Calculated properties

DFT-LDA predicts that Pb replacing Al (site 1 of 7) in monoclinic Al7P5Sb2 in Cm (1 in 21) (remark: doubtful) has a total spin moment per cell of 0.347 μ_B and a largest on-site spin moment of 0.036 μ_B.
DFT-LDA predicts that P replacing S (site 1 of 5) in a sheet of TiSn4S5Se5 (1 in 10) (remark: doubtful) has a total spin moment per cell of 0.020 μ_B and a largest on-site spin moment of 0.002 μ_B.
r2SCAN meta-GGA predicts that Mn replacing Cu in monoclinic CuI2O6 in P21 (1 in 4) has a total spin moment per cell of 7.971 μ_B and a largest on-site spin moment of 4.285 μ_B.
GGA-PBEsol gives Ge replacing Bi in monoclinic Ba2BiNbO6 in C2/c (1 in 4) a total spin moment per cell of 0.999 μ_B and a largest on-site spin moment of 0.145 μ_B.